rev-vdW-DF2 gives an ordered monolayer of the phosphonic acid C2H7O3P (R-PO(OH)2 → RPO3H* + ½ H2, R = ethyl) on clean Ta(110) single-crystal surface (remark: this kind of calculation missed its lab check) a most favourable monolayer density in terms of energy per molecule (of 3.72, 4.35 and 5.21) of 4.35 molecules/nm².
rev-vdW-DF2 gives an ordered monolayer of the alkyne C8H6 (R-C≡CH → RCC* + ½ H2, R = phenyl) on clean NiAl(110) surface (remark: this kind of calculation missed its lab check) a most favorable packing density by energy per molecule (3.46 or 4.33) of 3.46 molecules/nm².
rev-vdW-DF2 predicts that an ordered monolayer of the carboxylic acid C7H6O2 (R-COOH → RCOO* + ½ H2, R = phenyl) on uncoated θ-TaN(0001) whose outermost layer is Ta (remark: this kind of calculation missed its lab check; at one density or more, a carboxylate has bent over, and binds through its carbon too; at one density or more, a packing with broken molecules is lower, so the layer may not last; at one density or more, a ring has leant over, and binds through its carbons) has a most favourable monolayer density in terms of energy per molecule (of 3.36, 3.84 and 4.48) of 3.84 molecules/nm².
r2SCAN+rVV10 on rev-vdW-DF2 geometries gives an ordered monolayer of the phosphonic acid C12H27O3P (R-PO(OH)2 → RPO3H* + H*, R = dodecyl, H* on a surface anion) on clean AlN(101̄0) surface (remark: this kind of calculation missed its lab check; at one density or more, protons moved, so the layer isn't quite the equation's product; at one density or more, the molecules pull a cation off the surface, and may etch it) a most favourable monolayer density in terms of energy per molecule (of 2.59, 3.24 and 4.32) of 3.24 molecules/nm².
optB88-vdW on rev-vdW-DF2 geometries gives an ordered monolayer of the phosphonic acid C4H11O3P (R-PO(OH)2 → RPO3H* + ½ H2, R = butyl) on clean RuAl(110) surface (remark: this kind of calculation missed its lab check; r2SCAN+rVV10's magnetism here may be an artefact) a most favorable packing density by energy per molecule (3.19 or 3.99) of 3.19 molecules/nm².
optB88-vdW on rev-vdW-DF2 geometries predicts that an ordered monolayer of the phosphonic acid C4H11O3P (R-PO(OH)2 → RPO3H* + ½ H2, R = butyl) on clean ZrN(100) surface (remark: this kind of calculation missed its lab check) has a most favourable monolayer density in terms of energy per molecule (of 3.18, 3.82 and 4.77) of 4.77 molecules/nm².
BEEF-vdW on rev-vdW-DF2 geometries predicts that an ordered monolayer of the thiol C11H22S (R-SH → RS* + H*, R = undec-10-enyl, H* on a surface anion) on bare rutile TiO₂(110) (remark: this kind of calculation missed its lab check; sensitive to the slab's thickness; at one density or more, not every molecule is bonded to the surface; at one density or more, protons moved, so the layer isn't quite the equation's product) has a most favourable monolayer density in terms of energy per molecule (of 2.61, 3.49 and 5.23) of 2.61 molecules/nm².
r2SCAN+rVV10 on rev-vdW-DF2 geometries predicts that an ordered monolayer of the phosphonic acid C11H23O3P (R-PO(OH)2 → RPO3H* + ½ H2, R = undec-10-enyl) on bare TiN(100) (remark: this kind of calculation missed its lab check) has a most favourable monolayer density in terms of energy per molecule (of 3.2, 3.74 and 4.48) of 3.74 molecules/nm².
rev-vdW-DF2 predicts that an ordered monolayer of the alkyne C10H18 (R-C≡CH → RCC* + ½ H2, R = octyl) on clean Ni(111) single-crystal surface (remark: this kind of calculation missed its lab check) has a most favourable monolayer density in terms of energy per molecule (of 3.85, 4.81 and 5.5) of 3.85 molecules/nm².
BEEF-vdW on rev-vdW-DF2 geometries gives an ordered monolayer of the carboxylic acid C7H5F9O2 (R-COOH → RCOO* + ½ H2, R = 1H,1H,2H,2H-perfluorohexyl) on bare W(110) (remark: this kind of calculation missed its lab check; at one density or more, a carboxylate has bent over, and binds through its carbon too) a most favourable monolayer density in terms of energy per molecule (of 2.36, 2.83 and 3.54) of 2.36 molecules/nm².
rev-vdW-DF2 gives an ordered monolayer of the alcohol C12H26O (R-OH → RO* + ½ H2, R = dodecyl) on clean Cu(100) single-crystal surface (remark: this kind of calculation missed its lab check) a most favourable monolayer density in terms of energy per molecule (of 3.94, 4.51 and 5.26) of 4.51 molecules/nm².
optB88-vdW on rev-vdW-DF2 geometries gives an ordered monolayer of the alkyne C10H18 (R-C≡CH → RCC* + ½ H2, R = octyl) on clean Al(111) single-crystal surface (remark: this kind of calculation missed its lab check) a most favourable monolayer density in terms of energy per molecule (of 3.63, 4.15 and 4.84) of 4.15 molecules/nm².
BEEF-vdW on rev-vdW-DF2 geometries predicts that an ordered monolayer of the amine C12H27N (R-NH2 → RNH2*, R = dodecyl) on adsorbate-free wurtzite-structure ZnO(101̄0) (remark: this kind of calculation missed its lab check) has a most favourable monolayer density in terms of energy per molecule (of 2.98, 3.98 and 4.47) of 2.98 molecules/nm².
optB88-vdW on rev-vdW-DF2 geometries gives an ordered monolayer of the thiol C6H5F9S (R-SH → RS* + H*, R = 1H,1H,2H,2H-perfluorohexyl, H* on a surface anion) on bare rutile SnO2(110) (remark: this kind of calculation missed its lab check; sensitive to the slab's thickness) a most favourable monolayer density in terms of energy per molecule (of 1.86, 2.33 and 3.11) of 1.86 molecules/nm².
rev-vdW-DF2 gives an ordered monolayer of the phosphonic acid C6H2F5O3P (R-PO(OH)2 → RPO3H* + ½ H2, R = pentafluorophenyl) on clean Mo(110) single-crystal surface (remark: this kind of calculation missed its lab check) a most favourable monolayer density in terms of energy per molecule (of 2.86, 3.58 and 4.09) of 4.09 molecules/nm².
r2SCAN+rVV10 on rev-vdW-DF2 geometries predicts that an ordered monolayer of the phosphonic acid C18H39O3P (R-PO(OH)2 → RPO3H* + ½ H2, R = octadecyl) on clean Rh(111) single-crystal surface (remark: this kind of calculation missed its lab check) has a most favourable monolayer density in terms of energy per molecule (of 3.22, 4.02 and 4.6) of 4.02 molecules/nm².
BEEF-vdW on rev-vdW-DF2 geometries predicts that an ordered monolayer of the thiol C7H8S (R-SH → RS* + ½ H2, R = benzyl) on clean Pt(111) single-crystal surface (remark: this kind of calculation missed its lab check) has a most favourable monolayer density in terms of energy per molecule (of 3.75, 4.28 and 5) of 3.75 molecules/nm².
r2SCAN+rVV10 on rev-vdW-DF2 geometries predicts that an ordered monolayer of the thiol C8H18S (R-SH → RS* + ½ H2, R = octyl) on bare Ru(10-10) (remark: this kind of calculation missed its lab check) has a most favorable packing density by energy per molecule (3.49 or 4.36) of 3.49 molecules/nm².
r2SCAN+rVV10 on rev-vdW-DF2 geometries gives an ordered monolayer of the sulfonic acid C12H26O3S (R-SO3H → RSO3* + H*, R = dodecyl, H* on a surface anion) on clean hexagonal La₂O₃(0001) (remark: this kind of calculation missed its lab check; at one density or more, includes a rearrangement of the surface) a most favourable monolayer density in terms of energy per molecule (of 2.99, 3.74 and 4.99) of 3.74 molecules/nm².
rev-vdW-DF2 predicts that an ordered monolayer of the thiol C10H5F17S (R-SH → RS* + ½ H2, R = 1H,1H,2H,2H-perfluorodecyl) on clean Ir(111) single-crystal surface (remark: this kind of calculation missed its lab check) has a most favourable monolayer density in terms of energy per molecule (of 2.24, 2.62 and 3.14) of 2.62 molecules/nm².
rev-vdW-DF2 predicts that an ordered monolayer of the carboxylic acid C13H26O2 (R-COOH → RCOO* + H*, R = dodecyl, H* on a surface anion) on bare β-Ga₂O₃(010) (remark: this kind of calculation missed its lab check) has a most favourable monolayer density in terms of energy per molecule (of 1.46, 2.91 and 4.37) of 1.46 molecules/nm².
rev-vdW-DF2 predicts that an ordered monolayer of the carboxylic acid C11H5F17O2 (R-COOH → RCOO* + ½ H2, R = 1H,1H,2H,2H-perfluorodecyl) on clean Ti(0001) single-crystal surface (remark: this kind of calculation missed its lab check; r2SCAN+rVV10's magnetism here may be an artefact; at one density or more, a carboxylate has bent over, and binds through its carbon too; at one density or more, without spin, though the layer may be magnetic) has a most favourable monolayer density in terms of energy per molecule (of 2.25, 2.69 and 3.37) of 2.69 molecules/nm².
BEEF-vdW on rev-vdW-DF2 geometries predicts that an ordered monolayer of the phosphonic acid C6H2F5O3P (R-PO(OH)2 → RPO3H* + H*, R = pentafluorophenyl, H* on a surface anion) on bare m-WO₃(001) surface (remark: this kind of calculation missed its lab check; at one density or more, protons moved, so the layer isn't quite the equation's product) has a most favorable packing density by energy per molecule (1.84 or 3.69) of 1.84 molecules/nm².
rev-vdW-DF2 predicts that an ordered monolayer of the carboxylic acid C9H18O2 (R-COOH → RCOO* + H*, R = octyl, H* on a surface anion) on bare tetragonal SrTiO3(001), TiO2-ended (remark: this kind of calculation missed its lab check) has a most favorable packing density by energy per molecule (3.3 or 4.95) of 3.30 molecules/nm².